Computed values

compound & space group & system & functional & remark & isotropic hyperfine constant a(²⁹Si) [MHz] & anisotropic HF interaction constant b for ²⁹Si (defined by A∥ = a + 2b) [MHz] \\
\hline
4H-silicon carbide & - & N_C–P_C pair, 4H polytype, charge +1, spin 1/2, on the hexagonal site of C and the hexagonal site of C, about C1 symmetry, nucleus: Si with 2 C at 1.85 Å, 1 N at 1.88 Å and 1 P at 2.20 Å, with the most spin & r2SCAN on HSE06 geometries & sensitive to the k-mesh; the isotropic part lacks core polarization & -98.9 & -25.0 \\
diamond cubic Si & Fd-3m & B on Si's site next to interstitial C, charge 0, spin 1/2, about C2v symmetry, nucleus: Si with 1 C at 1.87 Å and 3 Si at 2.34 to 2.44 Å, 1.87 Å from the atom with the most spin, mean of 2 alike & r2SCAN on HSE06 geometries & the isotropic part lacks core polarization & 29.0 & 0.63 \\
low quartz (silica) & - & B_Si–Ge_Si pair, charge 0, spin 1/2, about C1 symmetry, nucleus: Si with 4 O at 1.61 to 1.62 Å, 4.35 Å from the atom with the most spin & PBEsol on HSE06 geometries & the isotropic part lacks core polarization & 1.65 & -0.14 \\
zinc-blende SiGe & F-43m & interstitial B, an ordered alloy, charge 0, spin 1/2, about Cs symmetry, nucleus: Si with 1 B at 1.95 Å and 3 Ge at 2.38 to 2.45 Å, 3.31 Å from the atom with the most spin & HSE06 & this charge is never the stable one; the isotropic part lacks core polarization & -71.2 & -2.08 \\
beta-silicon nitride & - & Si_N–V_N pair, charge -1, spin 1/2, on the N site with 3 Si at a mean 1.74 Å and the N site with 3 Si at a mean 1.74 Å, about C1 symmetry, nucleus: Si with 3 N at 1.75 to 1.77 Å, with the most spin & r2SCAN on HSE06 geometries & this charge is never the stable one; the isotropic part lacks core polarization & -751 & -40.9 \\
sinoite (disilicon dinitride oxide) & - & Cu_Si center, charge +1, spin 2, about C1 symmetry, nucleus: Si with 1 O at 1.61 Å and 3 N at 1.71 to 1.74 Å, 3.19 Å from the atom with the most spin & DD-PBE0 on HSE06 geometries & the isotropic part lacks core polarization & 8.44 & 0.10 \\